First-principles data

According to r2SCAN, potassium at an interstitial site in MgO has a nearest-neighbour K–Mg distance, charge state +1 of 2.13 angstrom.